First-principles data

Within r2SCAN, orthorhombic Mo$_2$CoNi (space group Pmm2) is found to have a distance between the nearest molybdenum and nickel atoms of 2.59 Å and a distance between the nearest molybdenum and cobalt atoms of 2.60 Å.
Within r²SCAN+rVV10, monoclinic Na$_3$Ce$_2$ThTe$_6$ (space group C2/m) is found to have a distance between the nearest thorium and tellurium atoms of 3.15 Å, a distance between the nearest cerium and tellurium atoms of 3.21 Å and a distance between the nearest sodium and tellurium atoms of 3.21 Å.
Within r²SCAN+rVV10, monoclinic Fr$_2$SiSe$_4$ (space group C2/m) is found to have a distance between the nearest silicon and selenium atoms of 2.20 Å and a distance between the nearest francium and selenium atoms of 3.69 Å.
tetragonal YMg$_6$Zr (space group P4/mmm) was studied in r2SCAN, where its NN Mg–Mg separation equals 3.15 Å, its distance between the nearest magnesium and zirconium atoms equals 3.15 Å and its distance between the nearest yttrium and magnesium atoms equals 3.25 Å.
Within r2SCAN, orthorhombic AgNiSbS$_3$ (space group P2$_1$2$_1$2$_1$) is found to have a distance between the nearest nickel and sulfur atoms of 2.19 Å, a distance between the nearest antimony and sulfur atoms of 2.47 Å and a distance between the nearest silver and sulfur atoms of 2.49 Å.
Within r2SCAN, tetragonal Mg$_2$GeS$_4$ (space group I$\bar{4}$2m) is found to have a distance between the nearest germanium and sulfur atoms of 2.22 Å and a distance between the nearest magnesium and sulfur atoms of 2.46 Å.
triclinic PbInF$_4$ (space group P$\bar{1}$) was studied in r2SCAN, where its distance between the nearest indium and fluorine atoms equals 2.07 Å and its distance between the nearest lead and fluorine atoms equals 2.34 Å.
Within r²SCAN+U, monoclinic Cs$_2$PuI$_2$Br$_4$ (space group C2/m) is found to have a distance between the nearest plutonium and bromine atoms of 2.76 Å, a distance between the nearest plutonium and iodine atoms of 3.00 Å and a distance between the nearest cesium and bromine atoms of 3.90 Å.
monoclinic Tl$_3$PaF$_7$ (space group Cm) was studied in r2SCAN, where its distance between the nearest protactinium and fluorine atoms equals 2.20 Å and its distance between the nearest thallium and fluorine atoms equals 2.53 Å.
Within r²SCAN+U, CsFeO2 (space group Pbca) is found to have a distance between the nearest iron and oxygen atoms of 1.87 Å and a distance between the nearest cesium and oxygen atoms of 3.07 Å.
Within r2SCAN, monoclinic FeSbTe (space group P2$_1$/c) is found to have a distance between the nearest iron and antimony atoms of 2.49 Å and a distance between the nearest iron and tellurium atoms of 2.60 Å.
Within r2SCAN, HgVF6 (space group R-3) is found to have a distance between the nearest vanadium and fluorine atoms of 1.85 Å and a distance between the nearest mercury and fluorine atoms of 2.31 Å.
Within r2SCAN, rhombohedral PbAl$_2$Sb$_2$O$_7$ (space group R32) is found to have a distance between the nearest aluminum and oxygen atoms of 1.72 Å, a distance between the nearest antimony and oxygen atoms of 1.96 Å and a distance between the nearest lead and oxygen atoms of 2.63 Å.
orthorhombic Sc$_2$NbRh$_5$ (space group Pbam) was studied in r2SCAN, where its distance between the nearest niobium and rhodium atoms equals 2.57 Å and its distance between the nearest scandium and rhodium atoms equals 2.66 Å.
RbAg4Cu3F12 (space group Im-3) was studied in r2SCAN, where its distance between the nearest copper and fluorine atoms equals 1.89 Å, its distance between the nearest silver and fluorine atoms equals 2.35 Å and its distance between the nearest rubidium and fluorine atoms equals 3.11 Å.
tetragonal Ba$_2$Pd$_4$CuSb$_3$ (space group P$\bar{4}$m2) was studied in r2SCAN, where its distance between the nearest palladium and copper atoms equals 2.65 Å, its distance between the nearest palladium and antimony atoms equals 2.65 Å and its distance between the nearest barium and copper atoms equals 3.50 Å.